First-principles data

DFT-PBEsol run on TaNbCN (#156), 3:3 superlattice finished: average DOS within approximately ±0.4 eV of the Fermi level = 0.471 states/eV per atom
SCAN run on HfTiCN (#156) finished: average DOS within approximately ±0.4 eV of the Fermi level = 0.340 states/eV per atom
DFT-PBE run on ScTaO4 (#65) finished: volume per atom = 12.2 Å³ per atom
DFT-PBEsol run on ZrSeTe, sheet, two layers, parallel, Se over Se (remark: doubtful) finished: electron work function = 4.97 eV